Formula  Case  Theory  Shortest bond distance around Hf at the energetically preferred domain-wall site [angstrom]  QTAIM (Bader) net charge of Hf at its lowest-energy position at the domain wall [e]  d_min(Hf) in the preferred domain [angstrom]  Bader partial charge of the hafnium atom in its preferred domain [e]
substitutional Hf on the Ti site at the (101)-oriented head-to-tail 90° domain wall of tetragonal PbTiO3  charge 0, defect at (0.5, 0.5, 0.5) of the non-polar parent's cell, one defect per 89 Å² of wall  r2SCAN+rVV10  1.99  2.68  1.95  2.66